DFT results

Ti3WB4 (titanium tungsten boride) (Pm), (001) facet, Ti termination above B, B, Ti and W by r2SCAN -> work function 2.9 eV
L10 VPt(001) surface, V termination above Pt by r2SCAN -> work function 4.8 eV
Sr2ScAlSe5 (strontium scandium aluminum selenide) (Cmc21), (100) facet, a half layer of Sr2ScAlSe5 termination above Sr2ScAlSe5 by r²SCAN+rVV10 -> surface energy 0.9 J/m2
low-temperature La2WO6(001) surface, O termination above O and 2 O, from the bulk band edges by r2SCAN -> electron affinity 2.1 eV